First-principles data

BiSbTe3 [P2/m], interstitial Cu, an ordered alloy
functional: DD-RSH-CAM
distance from the Cu atom to its nearest neighbour, Te (charge +1): 2.61 Å